DFT results

Crystal; Space group; Case; Functional; Result
BaY2NiO5; Immm, #71; -; r2SCANh; "largest atomic moment 1.60 μB; magnetisation 0.00 T; lead of parallel spins over the best other order -63 meV per magnetic atom"
ordered CuCd0.125Zn1.875AlS4; I-4, #82; -; B3LYP; energy of formation -1.06 eV per atom
NbCoB2; Pnma, #62; -; DFT (r2SCAN); "largest atomic moment 1.12 μB; magnetisation 0.00 T; size of the spin polarisation at Fermi level 0.00 %; lead of parallel spins over the best other order -18 meV per magnetic atom"
La2Zn5Al; Amm2, #38; -; r2SCAN+rVV10; bulk modulus 71 GPa
HfTaSi; Fmmm, #69; -; DFT (r2SCAN); net moment 0.00 μB per atom
BaMnF4 (010) surface; Cmc21, #36; -; r2SCAN+U; ionization potential 5.53 eV
TaPd6Ag; P4/mmm, #123; -; DFT (r2SCAN); "shear modulus 68 GPa; Young's modulus 182 GPa"
Sr3Ga2O6; P1, #1; -; r2SCAN+rVV10; volume 16.0 Å³ per atom
Hf2MoTl; Fm-3m, #225; -; DFT (r2SCAN); net moment 0.00 μB per atom
Pd5Sn2; Ibam, #72; compare: mixture; RPBE; "volume in RPBE 17.70 Å³ per atom; formation energy in RPBE -0.474 eV per atom"
Zr2AlC MAX phase (10-11) surface; -; -; DFT (r2SCAN); surface energy 1.91 J/m²
Al2Te2S; Pmmn; -; optB86b-vdW; volume 28.9 Å³ per atom
ZnCo3Fe8O16; P1, #1; -; r2SCAN+U; energy of formation -1.62 eV per atom
Cd2Zn3S5; R3m; -; r2SCAN+rVV10; energy of formation -0.87 eV per atom
Zr3TiN; C2/m, #12; -; DFT (PBEsol); volume 17.7 Å³ per atom
TiSn2O6; P42/mnm; gap: HSE06, wavelength: 589, thickness: 500; DFT (r2SCAN); calculated Kane energy of the transition across the least direct gap 0.00 eV
HgCd2O3; C2/m, #12; ion: Cu, by: interstitial, directions: 1; r2SCAN (on a learned potential's structures, which DFT didn't relax again where its forces were small, with any size correction from that potential's own relaxations); migration barrier for interstitial Cu along the easiest path 0.756 eV
Li2Si3O7; Pbcm, #57; -; DFT (r2SCAN); energy of formation -2.88 eV per atom
Mg16TiSn7Ge8P32; I-4, #82; -; DFT (r2SCAN); electronic permittivity by r2SCAN 8.43
Ti8N5 (201) surface; P-4m2, #115; -; DFT (r2SCAN); surface energy 2.22 J/m²
KBa3Pt8; R3m, #160; -; DFT (r2SCAN); "density 13.37 g/cm³; energy above competing phases -10 meV/atom; cohesive energy 5.13 eV/atom; states at Fermi level 0.26 per eV per atom"
Sr2RhO3 (001) surface; Immm, #71; -; DFT (r2SCAN); surface energy 0.75 J/m²
Cu2CdGeTe2S2 (001) surface; C2, #5; -; DFT (r2SCAN); surface energy 0.40 J/m²
Sc6Te2Se; C2/m; -; r2SCAN+rVV10; bulk modulus 76 GPa